DFT results

Task: estimate the MACE-MPA-0 (machine-learned potential) result for the (001) surface of V₄AgTe₈ in F-43m (10.9 Å film).
Answer: γ_surf 0.20 J/m2

Q: What does WC give for Sn incorporated on the In sublattice (site 3 of 5) in ordered In₀.₆₂₅Ga₀.₃₇₅P₀.₅As₀.₅ in P3m1 (1 in 15)?
A: The calculated gap between the highest occupied and lowest unoccupied levels is 0.000 eV.

Task: estimate the DFT (LDA) result for the (100) surface of Y₂ZrP₃ in I4/mmm (3.9 Å film).
Answer: density of states within about 0.2 eV of the Fermi energy 0.320 states/eV per atom

Task: estimate the DFT (LDA) result for the (311) surface of diamond cubic Si in Fd-3m (9.8 Å film, hydrogen-capped) (remark: doubtful: it includes the strain energy of another functional's geometry).
Answer: E_surf with the bulk solid and H₂ molecules as reference states 0.257 J/m2